Computed values

InMg2Pd (P4/mmm) was studied in HSE06 (remark: doubtful: it includes the strain energy of another functional's geometry), where its Pd3In–Mg3In mixing energy (Pm-3m endmembers as reference) equals -199.0 meV/atom.